Calculations on Cu in an interstitial site at the (112̄2) twin boundary of WC-structured TaN (1 solute atom per 0.84 nm²) with RPBE (remark: not checked against measurements) yield an E_seg,min (bulk interstitial reference in TaN, negative = bound) of -7.26 eV.